Calculated properties

Within r2SCAN+rVV10, the reaction TiCl4 → TiCl3* + Cl* (dissociative adsorption) on clean (-111) face of m-ZrO2 (computational cell spanning 1.33 nm^2) is found to have a slab HOMO energy vs. vacuum before reaction of -6.88 eV, a vacuum-referenced LUMO level of the slab prior to the reaction of -2.72 eV and a transition-state shift in the cell's outward dipole with respect to the surface before the reaction step of -0.65 e Å.

The etch step (*O)3SiF + HF(g) + HF(g) → (*O)2SiF2 + *OH + HF(g) (HF breaking the Si-O back bond, with a second HF as the proton's relay) on α-SiO2 (cristobalite) (101) functionalized with 4.9 NH2 groups per nm² (lateral cell size: 1.63 nm²) was studied in r2SCAN+rVV10 (remark: the surface is metastable, as it has a lower form), where its slab HOMO energy vs. vacuum before the reaction step equals -5.86 eV, its E_LUMO − E_vac of the slab before reaction equals -0.60 eV, its E_HOMO − E_vac of the slab (after the step, any gaseous product desorbed) equals -6.02 eV and its E_LUMO − E_vac of the slab (after the step, any gaseous product desorbed) equals -0.76 eV.

A neutral Be atom on Al's site in clean AlN(11-20) surface (computational cell spanning 1.07 nm^2) was studied in r2SCAN+rVV10 (remark: includes a rearrangement of the surface; its k-points omit Γ, so the gap may be too wide), where its highest occupied level of the slab (with Be in the fourth atomic layer, relative to vacuum) equals -5.85 eV, its lowest unoccupied level of the slab (with Be in the fourth atomic layer, relative to vacuum) equals -5.01 eV and its highest occupied level of the slab (with Be in the fifth atomic layer, relative to vacuum) equals -6.09 eV.

Within r2SCAN+rVV10, the etch step (*Si)2(*SiI)SiI + H2O(g) → (*Si)2SiI(OH) + *SiHI (H2O breaking the Si-Si dimer bond) on Si(100)-(2×1), with one I on each dimer atom (1.18 nm² cell) (remark: includes the strain of a crowded layer; its k-points omit Γ, so the gap may be too wide) is found to have a slab HOMO energy vs. vacuum before the reaction step of -5.53 eV and an E_LUMO − E_vac of the slab before reaction of -4.13 eV.

Within r2SCAN+rVV10, the etch step (*C)3Si• + C2F6(g) → (*C)3SiF + CF3(CF2)(g) (the dangling bond taking F from C2F6) on (0001)-oriented 4H-SiC in which every outermost silicon atom carries one hydrogen atom (lateral cell size: 0.98 nm²) (remark: on the hexagonally stacked one of this polytype's two terraces) is found to have an E_HOMO − E_vac of the slab (after the step, any gaseous product desorbed) of -6.31 eV, an E_LUMO − E_vac of the slab (after the step, any gaseous product desorbed) of -3.49 eV and a change in outward dipole moment per cell after the reaction step and removal of any gaseous product, relative to the surface before the step of -0.10 e Å.

The etch step (*As)2(*AsH)GaCl → the surface without it + GaCl(g) (GaCl leaving; once the site has reacted with 1 HCl) on bare (110)-oriented GaAs substrate (lateral cell size: 1.35 nm²) was studied in r2SCAN+rVV10 (remark: its k-points omit Γ, so the gap may be too wide), where its slab HOMO energy vs. vacuum before the reaction step equals -5.77 eV, its E_LUMO − E_vac of the slab before reaction equals -4.06 eV, its E_HOMO − E_vac of the slab (after the step, any gaseous product desorbed) equals -5.48 eV and its E_LUMO − E_vac of the slab (after the step, any gaseous product desorbed) equals -4.13 eV.

The reaction O-H* + O-Sn(OH)3* → (O)2Sn(OH)2* + H2O (condensation; following O-H* + SnCl4 → O-SnCl3* + HCl and then O-SnCl3* + H2O → O-SnCl2(OH)* + HCl and then O-SnCl2(OH)* + H2O → O-SnCl(OH)2* + HCl and then O-SnCl(OH)2* + H2O → O-Sn(OH)3* + HCl; the grafted Sn is bonded to one O and two OH of the surface) on hydroxylated α-Al2O3(0001), with 15.3 bridging OH per nm² (computational cell spanning 1.37 nm^2) was studied in r2SCAN+rVV10, where its slab HOMO energy vs. vacuum before reaction equals -5.94 eV, its vacuum-referenced LUMO level of the slab prior to the reaction equals -1.13 eV and its transition-state shift in the cell's outward dipole with respect to the surface before the reaction step equals -0.01 e Å.

Within r2SCAN+rVV10, the etch step (*Ge)2(*GeH)GeBr + HBr(g) → (*Ge)2GeBr2 + *GeH2 (HBr breaking the Ge-Ge dimer bond) on Ge(100)-(2×1):H with one H per dimer atom (lateral cell size: 1.28 nm²) (remark: its k-points omit Γ, so the gap may be too wide) is found to have a slab HOMO energy vs. vacuum before the reaction step of -5.21 eV and an E_LUMO − E_vac of the slab before reaction of -3.82 eV.

The etch step (*N)SiF3 + HCl(g) → *NH + SiClF3(g) (HCl breaking the last Si-N back bond; once the site has reacted with 2 HF; the site also has a dative bond to *NH2) on amorphous Si3N4 substrate covered with NH2 at 4.3 per nm² and NH at 4.3 per nm² (pentacoordinate Si, starting bonds 1.61/1.61/1.63 Å to F and 1.73/2.15 Å to N, dissociation of the 1.73 Å bond, 1.16 nm² per cell) was studied in r2SCAN+rVV10 (remark: one patch of a glass that a learned potential made; one site of one small amorphous model; the surface is metastable, as it has a lower form), where its slab HOMO energy vs. vacuum before the reaction step equals -4.94 eV and its E_LUMO − E_vac of the slab before reaction equals -0.98 eV.

The etch step CF3I(g) → CF3 (on 1 O) + I (on 2 Zn) (CF3I breaking its C-I bond) on bare wurtzite ZnO(10-10) (1.34 nm² cell) was studied in r2SCAN+rVV10, where its slab HOMO energy vs. vacuum before the reaction step equals -5.91 eV, its E_LUMO − E_vac of the slab before reaction equals -4.68 eV and its difference in outward supercell dipole between the transition state and the starting surface (TS minus surface) equals 0.00 e Å.

Within r2SCAN+rVV10, the reaction O-H* + MgCp2 → O-Mg(C5H5)* + CpH (first ligand exchange) on hydroxylated monoclinic HfO2(-111), with 2.3 terminal OH and 2.3 bridging OH per nm² (1.31 nm² cell) is found to have a slab HOMO energy vs. vacuum before reaction of -7.02 eV and a vacuum-referenced LUMO level of the slab prior to the reaction of -2.18 eV.

Within r2SCAN+rVV10, the reaction CH3* + H* → CH4(g) (recombinative desorption) at two top atoms that face each other across a trough (Al-CH3 and As-H) on otherwise pristine AlAs(110) surface (computational cell spanning 1.36 nm^2) (remark: its k-points omit Γ, so the gap may be too wide) is found to have a slab HOMO energy vs. vacuum before reaction of -5.61 eV, a vacuum-referenced LUMO level of the slab prior to the reaction of -3.86 eV and an energy of the slab's highest occupied state with respect to vacuum after reaction and desorption of any gaseous byproduct of -5.81 eV.

The etch step *Sn + *OH + HF(g) → *Sn-F + H2O(g) (HF turning OH into H2O; once the site has reacted with 1 HF) on bare rutile SnO2(110) (1.29 nm² cell) was studied in r2SCAN+rVV10 (remark: sensitive to the slab's thickness), where its slab HOMO energy vs. vacuum before the reaction step equals -7.89 eV, its E_LUMO − E_vac of the slab before reaction equals -6.44 eV, its E_HOMO − E_vac of the slab (after the step, any gaseous product desorbed) equals -8.32 eV and its E_LUMO − E_vac of the slab (after the step, any gaseous product desorbed) equals -7.01 eV.

The reaction N-H* + GaCl3 → N-GaCl2* + HCl (first ligand exchange) on NH2/H-terminated GaN(10-10) (one NH2 per surface Ga, one H per surface N) (computational cell spanning 0.99 nm^2) was studied in r2SCAN+rVV10, where its slab HOMO energy vs. vacuum before reaction equals -5.08 eV, its vacuum-referenced LUMO level of the slab prior to the reaction equals -2.52 eV, its energy of the slab's highest occupied state with respect to vacuum after reaction and desorption of any gaseous byproduct equals -6.46 eV and its vacuum-referenced LUMO level of the slab after the step and desorption of any gaseous product equals -3.89 eV.

Within r2SCAN+rVV10, the reaction N-AlEt2* + NH2 → N-AlEt(CH2CH2)* + NH3 (hydrogen abstraction by a radical; following N-H* + AlEt3 → N-AlEt2* + C2H6; the grafted Al is bonded to one N and one NH2 of the surface) on AlN(10-10), with one NH2 on each top Al and one H on each top N (0.93 nm² cell) is found to have an energy of the slab's highest occupied state with respect to vacuum after reaction and desorption of any gaseous byproduct of -4.02 eV, a vacuum-referenced LUMO level of the slab after the step and desorption of any gaseous product of -1.60 eV and a change in outward dipole moment per cell from the pre-reaction to the post-reaction surface (any gaseous product removed) of -0.07 e Å.

Within r2SCAN+rVV10, the reaction Be (adatom) + Ga (top layer) → Be (top layer) + Ga (adatom) (incorporation of an adatom) on clean GaP(110) surface (computational cell spanning 1.25 nm^2) (remark: its k-points omit Γ, so the gap may be too wide) is found to have a highest occupied level of the slab (with Be as an adatom, relative to vacuum) of -5.30 eV, a lowest unoccupied level of the slab (with Be as an adatom, relative to vacuum) of -3.83 eV, a highest occupied level of the slab (with Be in the top layer, and the Ga atom that it displaced as an adatom nearby, relative to vacuum) of -5.43 eV and a lowest unoccupied level of the slab (with Be in the top layer, and the Ga atom that it displaced as an adatom nearby, relative to vacuum) of -3.72 eV.